Computed values

r2SCAN ΔSCF on r2SCAN+rVV10 geometries run on 2×1-reconstructed Si(100) slab with both atoms of every dimer singly F-terminated, Si atom (in C3H9Si; bonded to 3 C, and to F of the surface) of reacted SiHMe3 (split into C3H9FSi (with F from the slab, with no bond to the surface) and H (on Si)), coverage 0.85 per nm² (remark: its lab check passed, but had no case like this; other products may be lower) finished: binding energy E_b of the silicon 2p3/2 level with respect to the vacuum level of the surface without adsorbates (calibrated to one measured line) = 107.09 eV, E_B(Si 2p3/2) − E_B(substrate Si 2p3/2) = 1.55 eV, initial-state contribution to the substrate-referenced silicon 2p3/2 binding-energy shift = -0.73 eV, core-hole screening contribution to the Si 2p3/2 BE shift relative to the substrate signal = 2.28 eV